With rev-vdW-DF2//r2SCAN+rVV10, we obtain for the reaction Mg* + 2 HCl(g) + THF(g) → Mg vacancy holding 2 H + MgCl2(THF)(g) at a top Mg atom (originally bonded to 5 O) on clean MgO(100) (1.41 nm^2 surface supercell) (remark: not checked against measurements) a ΔE$_{rxn}$ per atom removed (overall reaction) of -0.19 eV.
With r2SCAN+rVV10, we obtain for the reaction Hf* + F* + Si(CH3)3(OCH3)(g) → Hf(OCH3)* + SiF(CH3)3(g) at the added Hf atom (originally bonded to 6 F) on HfF4(100) with one added HfF4 unit (1.52 nm² cell) (remark: not checked against measurements) a reaction energy for uptake of the ligand of -0.57 eV.
With PBE0-D3(BJ)/SMD//B3LYP-D4, we obtain for Ge-Ge bond breaking by HF in aqueous germanium etching (cluster model GeH$_2$(GeH$_3$)-GeH$_3$) (1 additional explicit water molecule(s), etchant 1 mol/L, direct mechanism without adduct) (remark: this method missed its lab check; ωB97M-V's barriers for Ge and SiGe are far above those from measured etch rates) a Gibbs free energy barrier at 25 °C (largest rise from the reactants or any preceding minimum) of 199.4 kJ/mol and a per-bond log10 TST rate (rate in s⁻¹) for 1 M etchant at T = 25 °C of -22.1.
Calculations on an O atom (bonded to 2 In and 2 Ga; 2.59 Å from the defect) at an O vacancy holding two H (charge +2; as one H on metal and a hydroxyl; the missing O was bonded to 3 In and 1 Ga; nearest metals In at 2.1 Å, Ga at 2.2 Å, In at 2.2 Å, In at 2.5 Å and In at 3.4 Å) in a-InGaO (In:Ga = 3:1) with LAK on r2SCAN geometries (remark: such values missed their lab check; a learned potential made the glass) yield a C_Q(¹⁷O) of 1.73 MHz.
Calculations on the intermediate in the aqueous cleavage of the Si-H bond of SiH2(OH)-H by HF (3 further explicit waters, etchant at 1 mol/L, associative path; at this point: adduct) with B3LYP-D4/C-PCM yield a silicon–hydrogen separation along the bond to the leaving group of 1.490 Å, a d(Si–F) of the new bond of 1.769 Å and an angle between the newly formed bond and the leaving-group bond of 91 degrees.
With DFT-r2SCAN, we obtain for TaAl3 (I4/mmm) (D022 structure, in biaxial tension in (001), equal strains in the plane, free along its normal) a strain along the plane normal under 12% biaxial strain of -5.9 %, a strain along the plane normal under 14% biaxial strain of -7.6 %, a strain along the plane normal under 15% biaxial strain of -9.1 % and a strain along the plane normal under 16% biaxial strain of -10.8 %.
With DFT-r2SCAN, we obtain for a substitutional Sb impurity next to a substitutional Al impurity in Ge (0 charge state, lattice parameters fixed at experimental values) a Ge Bader charge averaged over 3 atoms located 3.1 Å from the center of the defect of -0.50 e, a Ge Bader charge averaged over 3 atoms located 3.3 Å from the center of the defect of -0.01 e, a Ge Bader charge averaged over 5 atoms located 4.2 Å from the center of the defect of 0.01 e and a Ge Bader charge averaged over 3 atoms located 5.0 Å from the center of the defect of 0.00 e.
Calculations on HfS$_2$ (P-3m1) (1T, shear along [-1100] on (0001), with the other stress components fully relaxed) with rev-vdW-DF2 (remark: not checked against measurements; the indices depend on the axes' setting, which may be turned 180° about c from the usual one) yield an engineering shear strain γ at the ideal shear strength of 12.1 %.